First-principles data

Crystal; Case; Method; Result
As-substituted ZrSi₂(021) (Si-terminated, one Si → As, site depth 0.4 Å); c < a < b setting; rev-vdW-DF2; "As height above the topmost atoms of the clean surface -0.31 Å; off-site displacement of As 0.10 Å; d_min(As–Si) 2.58 Å; d_min(As–Zr) 2.80 Å; AIM atomic charge q_As -0.77 e; max. host atom displacement 0.05 Å"
As in place of one Ni atom 3.4 Å below the ferromagnetic Ni(100) surface; -; rev-vdW-DF2; "As height above the topmost atoms of the clean surface -3.44 Å; off-site displacement of As 0.01 Å; d_min(As–Ni) 2.48 Å; AIM atomic charge q_As -0.03 e; ΔM_slab -2.5 μ_B; max. host atom displacement 0.05 Å"